{"formula": "P-for-Si substitution at a Si dangling bond whose Si is back-bonded to two C and one N, near the nitrided SiO₂/4H-SiC(112̄0) interface", "case": "0.7 Å into the 4H-SiC from interface 1", "xc": "HISS", "remark": "one site in one model; shallow levels aren't counted", "equilibrium charge state for E_F = E_VBM of 4H-SiC [e]": 1, "q at E_F = E_CBM (4H-SiC) [e]": 0.00}